Simulation summary

- CoAl intermetallic (space group Pm-3m), vacancies created by randomly removing Al atoms, 2.8 per 100 lattice sites, i.e. 6% of the Al sublattice, ferromagnetic initialization: GGA-PBEsol shortest distance from Al to the nearest Al 2.74 Å, shortest distance from Al to the nearest Co 2.37 Å, shortest distance from Co to the nearest Co 2.59 Å